Computed values

## antipolar o-ZrO2 (001) film (Pbca, freestanding, 6 cation layers thick), indexed with a = 10.1 Å, b = 5.3 Å, c = 5.1 Å, 2 × (O → 2 F) per 53 Å² surface cell on each side
r2SCAN+rVV10 results
remark: not checked against measurements
cation Bader charge averaged over cation layer 1 on both sides (layer 1 = outermost): 2.69 e
cation Bader charge averaged over cation layer 2 on both sides (layer 1 = outermost): 2.68 e
cation Bader charge averaged over cation layer 3 on both sides (layer 1 = outermost): 2.68 e